LAK with a full core hole on r2SCAN geometries run on non-crystalline InGaZnO4, O atom (neighbours Zn at 1.97 Å (which has 4 O), Zn at 2.03 Å (4 O), In at 2.11 Å (6 O), In at 2.19 Å (6 O)), defect-free, quenched sample 1, 1 eV broadening, energy scale calibrated to ZnO's measured peak (remark: not checked against measurements; a learned potential made the glass) finished: X-ray absorption cross-section σ at O K-edge peak 1 of 3 = 1.03 Mb, cross section at the 2nd of 3 maxima in the O K-edge NEXAFS = 0.79 Mb, oxygen K-edge X-ray absorption cross section at peak 3 of 3 = 0.57 Mb